First-principles data

HSE run on Bi1 Ge1 Sb1 Te4 in R3m, two-dimensional structure, 1-layer slab (remark: doubtful) finished: electron affinity = 4.09 eV
GGA-PBE run on CdSiAs2, (11-20) film, about 8 Å thick (on the ordered crystal's own axes), with Bi for the outermost As finished: theoretical E_g (direct) = 0.421 eV
HSE06@PBE run on Al1 Ga2 In1 P4 in Cm finished: theoretical band-gap energy = 1.96 eV
GGA-PBE run on Ag1 Ca1 Ge1 Y1 in C2/m, (100) surface plane, 11.0 Å thick film (remark: doubtful: the k-mesh, or the interpolation on it, may be too coarse) finished: E_vac − E_F = 2.87 eV